Simulation summary

formula, symmetry, functional, remark, result
KHoW2O8, C2/c, r²SCAN, -, m_e* at 3° from [101̄] 2.3 mₑ; m_e* at 21° from [101] 3.6 mₑ; electron effective mass along the b axis 24 mₑ
Y2Pd3PtGa4, P-4m2, r²SCAN, elastically unstable, stiffness coefficient c11 119 GPa; stiffness coefficient c12 128 GPa; stiffness coefficient c13 118 GPa; stiffness coefficient c33 153 GPa; stiffness coefficient c44 44.4 GPa; stiffness coefficient c66 35.3 GPa